Calculated properties

With LAK, we obtain for Al3In3P2As3Sb (Pmm2) (remark: doubtful: it includes the strain energy of another functional's geometry) an energy relative to the composition-weighted average of In6P2As3Sb and Al6P2As3Sb in their Pmm2 forms of 25.10 meV per atom. With DFT-HSE06, we obtain for Al5As3InP2Sb (Pmm2, no. 25) (remark: doubtful: it includes the strain energy of another functional's geometry) an energy relative to the composition-weighted average of In6P2As3Sb and Al6P2As3Sb in their Pmm2 forms of 10.43 meV per atom.